{"compound": "wurtzite BeO", "space_group": "P6₃mc", "system": "H-for-O substitution, q = -1, H displaced from the lattice site on relaxation, similar to a vacancy–interstitial complex", "method": "DFT (PBEsol)", "H self-force constant along the softest principal axis [eV/Å²]": 7.4, "intermediate principal value of the onsite force-constant tensor Φii of the hydrogen atom [eV/Å²]": 9.7, "on-site force constant of H along the stiffest direction [eV/Å²]": 19.1}